Simulation summary

GGA-PBEsol gives AlTaN$_{2}$O (No. 12) an electron effective mass of 0.47 electron masses.

GGA-PBEsol gives Ti$_{2}$MoN$_{3}$ (No. 164) a density of states within about 0.2 eV of the Fermi level of 0.511 states/eV per atom.

HSE06@PBE predicts that θ-Al2O3 (C2/m) has a calculated smallest direct gap of 6.571 eV. When Al2O3 (hR10, R-3c) is measured, the band gap is 8.7 eV (ceramic, >99% purity).

r²SCAN gives Al3P2As (P3m1) (-2.4% biaxial strain in the (0001) plane, other dimensions held) an energy relative to the unstrained cell of 17.27 meV/atom and a mean in-plane stress, positive in tension of -5.654 GPa.

GGA-PBE gives MnFeCoNi (P2/m) a lattice constant a of 4.360 Å, a lattice constant b of 2.473 Å, a lattice constant c of 4.362 Å, a density of 8.581 g/cm³, a mean distance to the nearest neighbour of 2.473 Å and a β of the conventional cell of 110.0 °.

r2SCAN+D3(BJ) predicts that Hf$_{4}$ZrSe$_{10}$ (No. 164) (under biaxial strain of -1.6% in the (0001) plane) has a lattice constant a of 3.692 Å, a lattice constant c of 31.18 Å, a density of 7.196 g/cm³, a mean distance to the nearest neighbour of 2.655 Å, a shortest distance from Se to its first shell of neighbours of 2.651 Å and a longest distance from Se to its first shell of neighbours of 2.670 Å.

SevenNet-l3i5 (machine-learned potential) predicts that MoRuN$_{2}$ (No. 36) ((001)-plane biaxial strain: +2%, cell clamped out of plane) (remark: doubtful: it relaxed to a cell whose proportions differ from the given one's by over 8%) has a mean in-plane stress, positive in tension of 8.341 GPa.

HSE06@PBE predicts that a sheet of AsSbSTe2 (-1.5% biaxial strain in its plane) has a calculated smallest direct gap of 1.562 eV.